Calculated properties

initially bare RuAl(110), after adsorbing 1.0 S per nm², 1.00 nm² cell
functional: r2SCAN+rVV10
remark: from a provisional projection; r2SCAN+rVV10's magnetism here may be an artefact
average Al-Ru back-bond ICOHP before surface modification (bonds that stay intact, surface Al that receives 1 added S): -1.89 eV
post-modification mean ICOHP of surviving back bonds to Ru at surface Al bonded to 1 added S: -1.67 eV

initially bare Ru(0001), after adsorbing 15.9 Cl per nm², 0.76 nm² cell
functional: r2SCAN+rVV10
remark: a rebuilt layer, which a real surface needn't reach; from a provisional projection
back-bond strength as mean ICOHP before modification, Ru–Ru bonds that stay intact at surface Ru bonding to 2 added Cl: -1.58 eV
back-bond strength as mean ICOHP after modification, intact Ru–Ru bonds of surface Ru bonded to 2 added Cl: -1.51 eV